Formula & Symmetry & System & Functional & Remark & Result \\
\hline
CsSrBi & P4/nmm & - & PBEsol & doubtful & hole mass (harmonic mean over directions) 0.916 m_e \\
Ag2CO3 & P21/m & -0.75% uniaxial strain along [100] & r2SCAN & doubtful & hole mass (harmonic mean over directions) 1.138 m_e \\
KAuC$_2$N$_2$ & R$\bar{3}$m & - & PBEsol & - & hole mass (harmonic mean over directions) 2.958 m_e; shear modulus (Hill average) 2.99 GPa; Young's modulus (Hill average) 8.34 GPa; elastic constant C11 11.01 GPa; elastic constant C12 6.00 GPa \\
NiSiS & Pca2$_1$ & - & PBEsol & - & hole mass (harmonic mean over directions) 0.396 m_e \\
C$_8$H$_7$BrO$_2$ & P$\bar{1}$ & (001) in-plane biaxial strain of -2% & rVV10 & doubtful & hole mass (harmonic mean over directions) 2.531 m_e \\
CsNaBr2 & P4/nmm & - & mTASK & doubtful & hole mass (harmonic mean over directions) 1.548 m_e \\
SrLaF5 & C2/c & - & BLYP & doubtful & hole mass (harmonic mean over directions) 2.916 m_e \\
CaIn$_2$GeCl$_6$ & R3 & - & AM05 & - & hole mass (harmonic mean over directions) 3.784 m_e \\
Ga$_2$AlP$_3$ & Cm & - & PBEsol+D3 & - & hole mass (harmonic mean over directions) 0.246 m_e \\
LuGaH4F2 & I4/mmm & - & PBEsol & doubtful & hole mass (harmonic mean over directions) 0.463 m_e \\
Ca$_3$GeO$_5$ & P$\bar{4}$3m & (001) in-plane biaxial strain of -1.5% & r2SCAN & doubtful & hole mass (harmonic mean over directions) 1.989 m_e \\
C$_8$H$_6$N$_2$O$_2$Se$_4$ & P$\bar{1}$ & (100) in-plane biaxial strain of +1.6% & mTASK & - & hole mass (harmonic mean over directions) 0.628 m_e \\